Calculated properties

formula  system  method  remark  result
the gas-phase protolysis Ga(C2H5)3 + HCl → Ga(C2H5)2Cl + C2H6  -  transition-state theory with Eckart tunneling on PW6B95-D3(BJ)//ωB97X-D3(BJ)  the same calculation in ωB97M-V missed its lab check on rates  common logarithm of the high-pressure limiting rate coefficient in cm³ molecule⁻¹ s⁻¹ at 100 °C -14.7; common logarithm of the high-pressure limiting rate coefficient in cm³ molecule⁻¹ s⁻¹ at 200 °C -14.4; common logarithm of the high-pressure limiting rate coefficient in cm³ molecule⁻¹ s⁻¹ at 300 °C -14.1; common logarithm of the high-pressure limiting rate coefficient in cm³ molecule⁻¹ s⁻¹ at 400 °C -13.9
gas-phase reaction Ru(EtCp)(dmpd) + Si(OH)4 → Ru(OSi(OH)3)(dmpd) + EtCpH  second reactant: a molecular model of a silanol, in a model with no Si-H; surface modeled: silica; EtCpH: 1-ethylcyclopentadiene, dmpd: 2,4-dimethylpentadienyl  transition-state theory with Eckart tunneling on r2SCAN-D4//ωB97X-D3(BJ)  not checked against measurements; part of the path wasn't followed, so the barrier may be higher  common logarithm of the high-pressure limiting rate coefficient in cm³ molecule⁻¹ s⁻¹ at 100 °C -32.8; common logarithm of the high-pressure limiting rate coefficient in cm³ molecule⁻¹ s⁻¹ at 200 °C -28.7; common logarithm of the high-pressure limiting rate coefficient in cm³ molecule⁻¹ s⁻¹ at 300 °C -26.5; common logarithm of the high-pressure limiting rate coefficient in cm³ molecule⁻¹ s⁻¹ at 400 °C -24.9
the gas-phase protolysis SiCl4 + CH3CH(CH3)OH → SiCl3OCH(CH3)2 + HCl  -  transition-state theory with Eckart tunneling on CCSD(T)//ωB97X-D3(BJ)  the same calculation in ωB97M-V missed its lab check on rates; part of the path wasn't followed, so the barrier may be higher  common logarithm of the high-pressure limiting rate coefficient in cm³ molecule⁻¹ s⁻¹ at 100 °C -24.0; common logarithm of the high-pressure limiting rate coefficient in cm³ molecule⁻¹ s⁻¹ at 200 °C -22.2; common logarithm of the high-pressure limiting rate coefficient in cm³ molecule⁻¹ s⁻¹ at 300 °C -20.9; common logarithm of the high-pressure limiting rate coefficient in cm³ molecule⁻¹ s⁻¹ at 400 °C -20.0
ligand-exchange pathway from WOCl₄ + SiH₂Cl₂ to WH(O)Cl₃ + SiHCl₃ in the gas phase  -  transition-state theory with Eckart tunneling on PW6B95-D3(BJ)//ωB97X-D3(BJ)  not checked against measurements  common logarithm of the high-pressure limiting rate coefficient in cm³ molecule⁻¹ s⁻¹ at 100 °C -24.6; common logarithm of the high-pressure limiting rate coefficient in cm³ molecule⁻¹ s⁻¹ at 200 °C -22.6; common logarithm of the high-pressure limiting rate coefficient in cm³ molecule⁻¹ s⁻¹ at 300 °C -21.3; common logarithm of the high-pressure limiting rate coefficient in cm³ molecule⁻¹ s⁻¹ at 400 °C -20.4
the gas-phase addition WO2Cl2 + BH3 → WH(O)(BH2O)Cl2  -  transition-state theory with Eckart tunneling on PBE0-D3(BJ)//ωB97X-D3(BJ)  not checked against measurements; in ωB97M-V at 300 °C it's limited by collisions, so only an upper bound; overstated, as the saddle lies below the reactants; may be far slower at low pressure  common logarithm of the high-pressure limiting rate coefficient in cm³ molecule⁻¹ s⁻¹ at 100 °C -9.2; common logarithm of the high-pressure limiting rate coefficient in cm³ molecule⁻¹ s⁻¹ at 200 °C -9.2; common logarithm of the high-pressure limiting rate coefficient in cm³ molecule⁻¹ s⁻¹ at 300 °C -9.1; common logarithm of the high-pressure limiting rate coefficient in cm³ molecule⁻¹ s⁻¹ at 400 °C -9.1
gas-phase reaction CoCp(CO)2 + Si(CH3)(OSiH3)3 → Co(CH3)(CO)2 + Si(OSiH3)3(cyclo[CHCHCHCHCH])  second reactant: a molecular model of a methyl; surface modeled: a low-k organosilicate  transition-state theory with Eckart tunneling on PBE0-D3(BJ)//ωB97X-D3(BJ)  not checked against measurements; needs a change of spin, so may be far slower  log10 of the triplet-channel high-pressure limiting rate coefficient in cm³ molecule⁻¹ s⁻¹ at 100 °C -50.2; log10 of the triplet-channel high-pressure limiting rate coefficient in cm³ molecule⁻¹ s⁻¹ at 200 °C -43.0; log10 of the triplet-channel high-pressure limiting rate coefficient in cm³ molecule⁻¹ s⁻¹ at 300 °C -38.2; log10 of the triplet-channel high-pressure limiting rate coefficient in cm³ molecule⁻¹ s⁻¹ at 400 °C -34.8
gas-phase reaction HfI4 + Si(OH)2(OSiH3)2 → Hf(OSi(OH)(OSiH3)2)I3 + HI  second reactant: a molecular model of a geminal silanol; surface modeled: silica  transition-state theory with Eckart tunneling on PBE0-D3(BJ)//ωB97X-D3(BJ)  not checked against measurements; another of the model's groups binds in the highest saddle, which may lie too low; overstated, as the saddle lies below the reactants  common logarithm of the high-pressure limiting rate coefficient in cm³ molecule⁻¹ s⁻¹ at 100 °C -14.9; common logarithm of the high-pressure limiting rate coefficient in cm³ molecule⁻¹ s⁻¹ at 200 °C -15.3; common logarithm of the high-pressure limiting rate coefficient in cm³ molecule⁻¹ s⁻¹ at 300 °C -15.6; common logarithm of the high-pressure limiting rate coefficient in cm³ molecule⁻¹ s⁻¹ at 400 °C -15.8
homogeneous gas-phase silylation step Zn(CH₃)₂ + Si₂H₆ → Zn(SiH₃)(CH₃) + SiH₃CH₃  -  transition-state theory with Eckart tunneling on PW6B95-D3(BJ)//ωB97X-D3(BJ)  not checked against measurements  common logarithm of the high-pressure limiting rate coefficient in cm³ molecule⁻¹ s⁻¹ at 100 °C -34.5; common logarithm of the high-pressure limiting rate coefficient in cm³ molecule⁻¹ s⁻¹ at 200 °C -30.2; common logarithm of the high-pressure limiting rate coefficient in cm³ molecule⁻¹ s⁻¹ at 300 °C -27.3; common logarithm of the high-pressure limiting rate coefficient in cm³ molecule⁻¹ s⁻¹ at 400 °C -25.2
homogeneous gas-phase protolytic reaction between WCl₅ and HI producing WCl₄I and HCl  -  transition-state theory with Eckart tunneling on CCSD(T)//ωB97X-D3(BJ)  the same calculation in ωB97M-V missed its lab check on rates; strong spin-orbit coupling is left out; its basis overbinds saddles with such heavy atoms, so the barrier is probably too low  common logarithm of the high-pressure limiting rate coefficient in cm³ molecule⁻¹ s⁻¹ at 100 °C -15.3; common logarithm of the high-pressure limiting rate coefficient in cm³ molecule⁻¹ s⁻¹ at 200 °C -14.9; common logarithm of the high-pressure limiting rate coefficient in cm³ molecule⁻¹ s⁻¹ at 300 °C -14.5; common logarithm of the high-pressure limiting rate coefficient in cm³ molecule⁻¹ s⁻¹ at 400 °C -14.2
the gas-phase reaction MoOF4 + cyclo[NHSiH2NHSiH2] → MoO(NHSiH2NHSiH2F)F3  second reactant: a molecular model of a silazane ring of two Si; surface modeled: silicon nitride  transition-state theory with Eckart tunneling on PBE0-D3(BJ)//ωB97X-D3(BJ)  not checked against measurements; a structure keeps a stray imaginary mode; overstated, as the saddle lies below the reactants  common logarithm of the high-pressure limiting rate coefficient in cm³ molecule⁻¹ s⁻¹ at 100 °C -10.6; common logarithm of the high-pressure limiting rate coefficient in cm³ molecule⁻¹ s⁻¹ at 200 °C -11.5; common logarithm of the high-pressure limiting rate coefficient in cm³ molecule⁻¹ s⁻¹ at 300 °C -12.1; common logarithm of the high-pressure limiting rate coefficient in cm³ molecule⁻¹ s⁻¹ at 400 °C -12.5
ligand-exchange pathway from MoF₆ + SiH₂Cl₂ to MoHF₅ + SiHCl₂F in the gas phase  -  transition-state theory with Eckart tunneling on r2SCAN-D4//ωB97X-D3(BJ)  not checked against measurements  common logarithm of the high-pressure limiting rate coefficient in cm³ molecule⁻¹ s⁻¹ at 100 °C -25.9; common logarithm of the high-pressure limiting rate coefficient in cm³ molecule⁻¹ s⁻¹ at 200 °C -23.6; common logarithm of the high-pressure limiting rate coefficient in cm³ molecule⁻¹ s⁻¹ at 300 °C -22.1; common logarithm of the high-pressure limiting rate coefficient in cm³ molecule⁻¹ s⁻¹ at 400 °C -21.0
gas-phase oxidative addition MoCp2 + NH3 → MoH(NH2)Cp2  -  transition-state theory with Eckart tunneling on ωB97M-V//ωB97X-D3(BJ)  this method missed its lab check on rates; needs a change of spin, so may be far slower; may be far slower at low pressure  decadic logarithm of the infinite-pressure rate coefficient in cm³ s⁻¹ molecule⁻¹ for the singlet route at 100 °C -25.4; decadic logarithm of the infinite-pressure rate coefficient in cm³ s⁻¹ molecule⁻¹ for the singlet route at 200 °C -23.1; decadic logarithm of the infinite-pressure rate coefficient in cm³ s⁻¹ molecule⁻¹ for the singlet route at 300 °C -21.5; decadic logarithm of the infinite-pressure rate coefficient in cm³ s⁻¹ molecule⁻¹ for the singlet route at 400 °C -20.4
gas-phase abstraction Ru(C6H6)(chd) + NH2 → Ru(cyclo[CH2CHCHCHCHCH])(C6H6) + NH3  chd: 1,3-cyclohexadiene  transition-state theory with Eckart tunneling on r2SCAN-D4//ωB97X-D3(BJ)  not checked against measurements  common logarithm of the high-pressure limiting rate coefficient in cm³ molecule⁻¹ s⁻¹ at 100 °C -12.7; common logarithm of the high-pressure limiting rate coefficient in cm³ molecule⁻¹ s⁻¹ at 200 °C -12.9; common logarithm of the high-pressure limiting rate coefficient in cm³ molecule⁻¹ s⁻¹ at 300 °C -12.9; common logarithm of the high-pressure limiting rate coefficient in cm³ molecule⁻¹ s⁻¹ at 400 °C -13.0
gas-phase silylation RhCp(CO)2 + SiH4 → Rh(SiH3)(CO)2 + CpH  -  transition-state theory with Eckart tunneling on r2SCAN-D4//ωB97X-D3(BJ)  not checked against measurements; a lower saddle may exist  common logarithm of the high-pressure limiting rate coefficient in cm³ molecule⁻¹ s⁻¹ at 100 °C -30.7; common logarithm of the high-pressure limiting rate coefficient in cm³ molecule⁻¹ s⁻¹ at 200 °C -27.0; common logarithm of the high-pressure limiting rate coefficient in cm³ molecule⁻¹ s⁻¹ at 300 °C -24.6; common logarithm of the high-pressure limiting rate coefficient in cm³ molecule⁻¹ s⁻¹ at 400 °C -22.8
gas-phase ligand-exchange reaction MoCl₄ + SiH₃N(CH₃)₂ → Mo(N(CH₃)₂)Cl₃ + SiH₃Cl  -  transition-state theory with Eckart tunneling on r2SCAN-D4//ωB97X-D3(BJ)  not checked against measurements; overstated, as the saddle lies below the reactants  common logarithm of the high-pressure limiting rate coefficient in cm³ molecule⁻¹ s⁻¹ at 100 °C -15.6; common logarithm of the high-pressure limiting rate coefficient in cm³ molecule⁻¹ s⁻¹ at 200 °C -15.6; common logarithm of the high-pressure limiting rate coefficient in cm³ molecule⁻¹ s⁻¹ at 300 °C -15.6; common logarithm of the high-pressure limiting rate coefficient in cm³ molecule⁻¹ s⁻¹ at 400 °C -15.5
homogeneous gas-phase protolytic reaction between SiH₂I₂ and HCOOH producing SiH₂IOCHO and HI  -  transition-state theory with Eckart tunneling on r2SCAN-D4//ωB97X-D3(BJ)  the same calculation in ωB97M-V missed its lab check on rates  common logarithm of the high-pressure limiting rate coefficient in cm³ molecule⁻¹ s⁻¹ at 100 °C -23.0; common logarithm of the high-pressure limiting rate coefficient in cm³ molecule⁻¹ s⁻¹ at 200 °C -21.3; common logarithm of the high-pressure limiting rate coefficient in cm³ molecule⁻¹ s⁻¹ at 300 °C -20.1; common logarithm of the high-pressure limiting rate coefficient in cm³ molecule⁻¹ s⁻¹ at 400 °C -19.2
the gas-phase ligand exchange Ir(acac)(cod) + Si2H6 → IrH(cod) + CH3C(O)CHC(CH3)OSiH2SiH3  acac: acetylacetonate, cod: 1,5-cyclooctadiene  transition-state theory with Eckart tunneling on r2SCAN-D4//ωB97X-D3(BJ)  not checked against measurements  common logarithm of the high-pressure limiting rate coefficient in cm³ molecule⁻¹ s⁻¹ at 100 °C -31.3; common logarithm of the high-pressure limiting rate coefficient in cm³ molecule⁻¹ s⁻¹ at 200 °C -26.2; common logarithm of the high-pressure limiting rate coefficient in cm³ molecule⁻¹ s⁻¹ at 300 °C -23.0; common logarithm of the high-pressure limiting rate coefficient in cm³ molecule⁻¹ s⁻¹ at 400 °C -21.5
gas-phase protolysis Mo(CH2CHCH2)Cp(CO)2 + CH3OH → Mo(CH3O)Cp(CO)2 + CH3CHCH2  -  transition-state theory with Eckart tunneling on PBE0-D3(BJ)//ωB97X-D3(BJ)  the same calculation in ωB97M-V missed its lab check on rates; part of the path wasn't followed, so the barrier may be higher  common logarithm of the high-pressure limiting rate coefficient in cm³ molecule⁻¹ s⁻¹ at 100 °C -26.5; common logarithm of the high-pressure limiting rate coefficient in cm³ molecule⁻¹ s⁻¹ at 200 °C -24.0; common logarithm of the high-pressure limiting rate coefficient in cm³ molecule⁻¹ s⁻¹ at 300 °C -22.3; common logarithm of the high-pressure limiting rate coefficient in cm³ molecule⁻¹ s⁻¹ at 400 °C -21.1
gas-phase oxidative addition IrCp(CO) + CH3OH → IrH(CH3O)Cp(CO)  -  transition-state theory with Eckart tunneling on PBE0-D3(BJ)//ωB97X-D3(BJ)  the same calculation in ωB97M-V missed its lab check on rates; needs a change of spin, so may be far slower; overstated, as the saddle lies below the reactants; may be far slower at low pressure; a path in another spin may be far faster; strong spin-orbit coupling is left out  decadic logarithm of the infinite-pressure rate coefficient in cm³ s⁻¹ molecule⁻¹ for the singlet route at 100 °C -10.3; decadic logarithm of the infinite-pressure rate coefficient in cm³ s⁻¹ molecule⁻¹ for the singlet route at 200 °C -11.3; decadic logarithm of the infinite-pressure rate coefficient in cm³ s⁻¹ molecule⁻¹ for the singlet route at 300 °C -12.0; decadic logarithm of the infinite-pressure rate coefficient in cm³ s⁻¹ molecule⁻¹ for the singlet route at 400 °C -12.4
the gas-phase oxidative addition PtCl2(CO) + HI → PtHCl2I(CO)  -  transition-state theory with Eckart tunneling on r2SCAN-D4//ωB97X-D3(BJ)  the same calculation in ωB97M-V missed its lab check on rates; overstated, as the saddle lies below the reactants; may be far slower at low pressure  common logarithm of the high-pressure limiting rate coefficient in cm³ molecule⁻¹ s⁻¹ at 100 °C -9.6; common logarithm of the high-pressure limiting rate coefficient in cm³ molecule⁻¹ s⁻¹ at 200 °C -9.7; common logarithm of the high-pressure limiting rate coefficient in cm³ molecule⁻¹ s⁻¹ at 300 °C -9.9; common logarithm of the high-pressure limiting rate coefficient in cm³ molecule⁻¹ s⁻¹ at 400 °C -10.3
gas-phase reaction Ru(cyclo[CHCHCHCHN])(EtCp) + Si(NH2)4 → Ru(EtCp)(NH2) + Si(NH2)3(cyclo[NCHCHCHCH])  second reactant: a molecular model of an amino group; surface modeled: silicon nitride  transition-state theory with Eckart tunneling on PBE0-D3(BJ)//ωB97X-D3(BJ)  not checked against measurements; in ωB97M-V at 300 °C it's limited by the products' separation, so only an upper bound  common logarithm of the high-pressure limiting rate coefficient in cm³ molecule⁻¹ s⁻¹ at 100 °C -34.1; common logarithm of the high-pressure limiting rate coefficient in cm³ molecule⁻¹ s⁻¹ at 200 °C -28.5; common logarithm of the high-pressure limiting rate coefficient in cm³ molecule⁻¹ s⁻¹ at 300 °C -25.0; common logarithm of the high-pressure limiting rate coefficient in cm³ molecule⁻¹ s⁻¹ at 400 °C -23.2
gas-phase reaction MoCl5 + SiH3NHSiH3 → Mo(N(SiH3)2)Cl4 + HCl  second reactant: a molecular model of an imide bridge; surface modeled: silicon nitride  transition-state theory with Eckart tunneling on r2SCAN-D4//ωB97X-D3(BJ) (ωB97X-V for some structures)  not checked against measurements  common logarithm of the high-pressure limiting rate coefficient in cm³ molecule⁻¹ s⁻¹ at 100 °C -20.0; common logarithm of the high-pressure limiting rate coefficient in cm³ molecule⁻¹ s⁻¹ at 200 °C -19.2; common logarithm of the high-pressure limiting rate coefficient in cm³ molecule⁻¹ s⁻¹ at 300 °C -18.6; common logarithm of the high-pressure limiting rate coefficient in cm³ molecule⁻¹ s⁻¹ at 400 °C -18.1
the gas-phase insertion MoOCl3 + SiCl2 → MoO(SiCl3)Cl2  -  transition-state theory with Eckart tunneling on PBE0-D3(BJ)//ωB97X-D3(BJ)  the same calculation in ωB97M-V missed its lab check on rates; in ωB97M-V at 300 °C it's limited by collisions, so only an upper bound; overstated, as the saddle lies below the reactants; may be far slower at low pressure  common logarithm of the high-pressure limiting rate coefficient in cm³ molecule⁻¹ s⁻¹ at 100 °C -9.6; common logarithm of the high-pressure limiting rate coefficient in cm³ molecule⁻¹ s⁻¹ at 200 °C -9.5; common logarithm of the high-pressure limiting rate coefficient in cm³ molecule⁻¹ s⁻¹ at 300 °C -9.5; common logarithm of the high-pressure limiting rate coefficient in cm³ molecule⁻¹ s⁻¹ at 400 °C -9.4
homogeneous gas-phase protolytic reaction between SnCl₄ and HI producing SnCl₃I and HCl  -  transition-state theory with Eckart tunneling on PW6B95-D3(BJ)//ωB97X-D3(BJ)  the same calculation in ωB97M-V missed its lab check on rates  common logarithm of the high-pressure limiting rate coefficient in cm³ molecule⁻¹ s⁻¹ at 100 °C -22.4; common logarithm of the high-pressure limiting rate coefficient in cm³ molecule⁻¹ s⁻¹ at 200 °C -20.4; common logarithm of the high-pressure limiting rate coefficient in cm³ molecule⁻¹ s⁻¹ at 300 °C -19.0; common logarithm of the high-pressure limiting rate coefficient in cm³ molecule⁻¹ s⁻¹ at 400 °C -18.0